TASK run on Ga vacancy with added H near the interface of Al2O3 on GaN(0001), depth 3.4 Å in the GaN, Ga-polar (0001) face against Al2O3, interface 1 (remark: one site in one model; a metastable level in HSE06; the defect moves or rebonds away from this site; includes a wider rearrangement of the stack; the same calculation in HSE06 missed its lab check) finished: ε(+3/+2) − E_VBM, GaN = 1.25 eV, ε(+2/+1) − E_VBM, GaN = 1.80 eV
HISS run on F on N's site with added H near the interface of Si3N4 on the polar faces of GaN, depth 1.2 Å in the GaN, Ga-polar (0001) face against Si3N4, interface 1 (remark: one site in one model; one charge is only metastable; includes a wider rearrangement of the stack; its rebonding leaves an atom further out short of a bond; the same calculation in HSE06 missed its lab check) finished: ε(+1/0) − E_VBM, GaN = 4.88 eV, ε(+1/-1) − E_VBM, GaN = 4.26 eV